| Formula | Space group | Method | Formation energy [eV/atom] |
|---|---|---|---|
| monoclinic Al$_2$In | C2/m, no. 12 | hybrid DFT (HSE06) | 0.15 |
| HfV3Al2C2 | P3m1 | DFT (r2SCAN) | -0.60 |
| monoclinic In$_5$GaN$_6$ | P2/m, no. 10 | DFT (PBEsol) | 0.15 |
| ScMo2Si2 | P4/mbm | PET-MAD-S 1.6 (machine-learned potential) | -0.55 |
| monoclinic Ba$_2$BiTaO$_6$ | - | hybrid DFT (HSE06) | -2.62 |
| Ca2IrGaN | P4/mmm | hybrid DFT (HSE06) | -0.52 |
| hexagonal TiTaInC | P6$_3$mc, no. 186 | hybrid DFT (HSE06) | -0.71 |
| monoclinic Ta$_4$C$_2$Se$_2$TeS | Cm, no. 8 | r2SCAN+rVV10 | -0.90 |